DFT results

Q: What does hybrid DFT (HSE06) give for HfIrCu in Cmcm (-2.25% biaxial strain in the (010) plane)?
A: The computed band gap is 0.00 eV.

Task: estimate the OFR2 result for Ti2RuNiAl2 in P-6m2.
Answer: computed band gap 0.00 eV

Q: What does optB86b-vdW give for Ti6SeO5 in P-62m?
A: The computed band gap is 0.00 eV.

Q: What does optB88-vdW give for Hg2Zn3S2Te3 in R3m (+4.5% shear strain between [1-100] and [11-20])?
A: The computed band gap is 0.00 eV.

Task: estimate the evGW0@r²SCAN result for Mg2ZnS3 in P-3m1 (on the lattice of Mg2ZnSe3).
Answer: computed band gap 2.85 eV

Q: What does DFT (r2SCAN) give for Ti6AlInN2 in Fm-3m?
A: The computed band gap is 0.00 eV.

Task: estimate the TASK result for MgZnTe2 in P-4m2.
Answer: computed band gap 3.17 eV

Task: estimate the vdW-DF-cx result for MgRh2 in Fd-3m.
Answer: computed band gap 0.00 eV

Q: What does DD-RSH-CAM give for MgAg2SiS4 in I-4?
A: The computed band gap is 3.56 eV.

Q: What does rMS-RPBEl give for Heusler NbRu2Al (+1.6% uniaxial strain along [001], other dimensions held)?
A: The computed band gap is 0.00 eV.

Task: estimate the HLE16 result for Sr2SiGeO6 in P21.
Answer: computed band gap 5.28 eV

Q: What does CAM-B3LYP+SOC give for Cd3Hg2Se5 in R3m (-0.5% biaxial strain in the (10-10) plane)?
A: The computed band gap is 2.74 eV.

Task: estimate the HSE06+D3 result for ZrTi2Se3H3I3 in Cm.
Answer: computed band gap 1.64 eV

Task: estimate the HISS result for ilmenite-type zinc metatitanate in R-3.
Answer: computed band gap 5.68 eV
As measured, it has a band gap of 3.1 eV.

Task: estimate the PBEsol0 result for BaAg2SiS3Se in P1.
Answer: computed band gap 2.39 eV

Task: estimate the hybrid DFT (HSE06) result for K2CaCdP2 in P-4m2.
Answer: computed band gap 1.74 eV

Q: What does hybrid DFT (HSE06) give for Na3H2At in I4/mmm (-2% biaxial strain in the (001) plane)?
A: The computed band gap is 4.34 eV.

Q: What does HLE17 give for Cs2MoF5 in P4/mmm (+0.75% biaxial strain in the (001) plane) (remark: not the ground state)?
A: The computed band gap is 2.07 eV.

Q: What does DFT (PBEsol) give for MgZnPoTe in Cc?
A: The computed band gap is 1.03 eV.

Task: estimate the hybrid DFT (HSE06) result for HfIrCoIn in Imm2.
Answer: computed band gap 0.00 eV

Task: estimate the r²SCAN+SOC result for SiS2 in I4/mcm.
Answer: computed band gap 0.00 eV

Q: What does DD-PBE0 give for NaGaIn2Br6 in R-3?
A: The computed band gap is 2.85 eV.

Q: What does hybrid DFT (HSE06) give for ZrNiSi in P4/nmm?
A: The computed band gap is 0.00 eV.

Task: estimate the vdW-DF2 result for Ba2Ca2P2O in I4/mmm (on the lattice of Ba2Sr2P2O).
Answer: computed band gap 1.00 eV